| formula | space group | theory | remark | calculated bandgap [eV] |
|---|---|---|---|---|
| RbAgPuTe3 | Cmcm | HSE | HSE06 closes the semilocal gap, though in our runs on magnetic salts it nearly always widened so narrow a gap, so its electrons may have settled in another state | 0.00 |
| orthorhombic CrRuV | Amm2 | r²SCAN | - | 0.00 |